Simulation summary

delafossite ScCuO2 (R-3m), +0.75% shear strain between [11-20] and [1-100] | rigid-ion Morse (force field) | strain energy E_s: 0.176 meV atom⁻¹ | tangential stress: 0.590 GPa
monoclinic BiSbSeTe2 (Cm, #8), -1.6% uniaxial strain along [100] | PBE+D3(BJ) | strain energy E_s: 0.831 meV atom⁻¹ | uniaxial tensile stress (negative in compression): -0.544 GPa
monoclinic Fe2CoNi (P2/m, #10), +1% uniaxial strain along [010] | EAM (force field) | strain energy E_s: 0.471 meV atom⁻¹ | uniaxial tensile stress (negative in compression): 1.370 GPa
rhombohedral LaAlO3 (R-3c, #167), +3% biaxial strain in the (11-20) plane | CHGNet 0.3.0+D3(BJ) (machine-learned potential) | strain energy E_s: 19.40 meV atom⁻¹ | mean in-plane normal stress in the tension-positive convention: 9.195 GPa